Compound, Case, Theory, Remark, Lattice constant along the armchair axis [Å], Lattice constant along the zigzag axis [Å], Thickness between its outer atomic planes [Å], Polar displacement of the metals along the armchair axis [Å], Electrostatic potential step (vacuum above minus below) [V]
"an SnS-type monolayer of Si2SeTe (Si and Se above, Si and Te below)", relaxed from a polar start, DFT (PBEsol), not checked against measurements; another form is lower than the polar one, 4.107, 3.939, 2.73, 0.285, -0.170